Formula; Case; Functional; Remark; Energy relative to 0.875 rutile TiO2 + 0.063 corundum Al2O3 [meV per formula unit]
TiO2 in the rutile structure with Al on 2 of the Ti sites and 1 O site left vacant in 16 formula units; one quasi-random cell, stress-free; PBEsol; not checked against measurements; 93.0